Simulation summary

compound & space group & method & result \\
\hline
TlKF2 & R-3m & DFT (PBEsol) & elastic tensor component C$_{13}$ 30.46 GPa; elastic tensor component C$_{33}$ 55.48 GPa; elastic tensor component C$_{44}$ 19.39 GPa; VRH Poisson's ratio 0.324; longitudinal wave velocity of the polycrystalline aggregate 3.062 km/s; speed of sound (shear waves, polycrystal) 1.564 km/s \\
CdZn3S3Se & R3m & DFT-LDA & elastic tensor component C$_{13}$ 48.22 GPa; elastic tensor component C$_{33}$ 141.9 GPa; elastic tensor component C$_{44}$ 24.25 GPa; VRH Poisson's ratio 0.329; longitudinal wave velocity of the polycrystalline aggregate 4.851 km/s; speed of sound (shear waves, polycrystal) 2.447 km/s \\
tetragonal Ta$_{2}$Nb & I4/mmm, tetragonal & BEEF-vdW & elastic tensor component C$_{13}$ 154.5 GPa; elastic tensor component C$_{33}$ 259.7 GPa; elastic tensor component C$_{44}$ 59.59 GPa; unscreened plasma energy averaged over polarisation directions 7.995 eV; bare in-plane plasma frequency ω$_{p}$,ab 8.283 eV; ħω_p,c 7.386 eV \\
tetragonal CdZn$_{2}$SSe$_{2}$ & I$\bar{4}$m2, tetragonal & DFT (PBEsol) & elastic tensor component C$_{13}$ 55.08 GPa; elastic tensor component C$_{33}$ 86.68 GPa; elastic tensor component C$_{44}$ 31.44 GPa; VRH Poisson's ratio 0.337; longitudinal wave velocity of the polycrystalline aggregate 4.295 km/s; speed of sound (shear waves, polycrystal) 2.131 km/s \\
BaSnWO₆ & No. 149 & DFT (PBEsol) & elastic tensor component C$_{13}$ 48.90 GPa; elastic tensor component C$_{33}$ 87.74 GPa; elastic tensor component C$_{44}$ 30.01 GPa; VRH Poisson's ratio 0.324; longitudinal wave velocity of the polycrystalline aggregate 4.592 km/s; speed of sound (shear waves, polycrystal) 2.342 km/s \\
tetragonal PdCuAl$_{2}$ & P4/mmm, tetragonal & DFT (PBEsol) & elastic tensor component C$_{13}$ 140.5 GPa; elastic tensor component C$_{33}$ 177.9 GPa; elastic tensor component C$_{44}$ 101.8 GPa; VRH Poisson's ratio 0.341; longitudinal wave velocity of the polycrystalline aggregate 5.728 km/s; speed of sound (shear waves, polycrystal) 2.811 km/s \\
hexagonal TiSe & P$\bar{6}$m2, hexagonal & DFT (PBEsol) & elastic tensor component C$_{13}$ 90.08 GPa; elastic tensor component C$_{33}$ 285.8 GPa; elastic tensor component C$_{44}$ 135.1 GPa; VRH Poisson's ratio 0.216; longitudinal wave velocity of the polycrystalline aggregate 6.263 km/s; speed of sound (shear waves, polycrystal) 3.768 km/s \\
tetragonal Pd$_{2}$CuAl & I4/mmm, tetragonal & DFT (PBEsol) & elastic tensor component C$_{13}$ 164.7 GPa; elastic tensor component C$_{33}$ 209.6 GPa; elastic tensor component C$_{44}$ 101.3 GPa; unscreened plasma energy averaged over polarisation directions 6.942 eV; bare in-plane plasma frequency ω$_{p}$,ab 5.882 eV; ħω_p,c 8.683 eV \\